Computed values

| formula | space group | system | functional | remark | result |
|---|---|---|---|---|---|
| WSSe | P-6m2 | P-6m2 configuration, 7% heteroatomic pairs | PET-OMAD-S+D3(BJ) (machine-learned potential) | - | V/N 17.6 Å^3/atom |
| Sr2Ca2AsBiO | I4mm | (110) biaxial strain, ε = -3% | r²SCAN | doubtful | optical constant k at λ = 589 nm 0.230 |
| Sr2MnNbO6 | I4/m | - | LAK | - | maximum atom-resolved spin moment 3.663 μB |
| Ta2Hf5 | C2/m | - | SevenNet-0 (machine-learned potential) | - | VRH shear modulus G 10.22 GPa; E_VRH 29.73 GPa; Poisson's ratio (Hill) 0.455; polycrystalline P-wave velocity 2.957 km/s; transverse acoustic velocity vT in polycrystalline form 0.847 km/s; θD from elastic constants 104.4 K |
| Hf2SnSSe5 | P3m1 | (0001) biaxial strain, ε = -1% | r²SCAN0 | - | theoretical VBM–CBM gap 1.88 eV |
| Zr2MoSiC4 | P3m1 | - | PBEsol | - | average DOS within approximately ±0.2 eV of the Fermi level 0.392 states/eV per atom |
| USbS | P4/nmm | - | MACE-MPA-0 (machine-learned potential) | - | V/N 23.0 Å^3/atom |
| WNi7 | Fm-3m | uniaxially strained by +2.4% along [111], zero transverse strain | PBEsol | doubtful | magnetic moment per atom 0.11 μB per atom |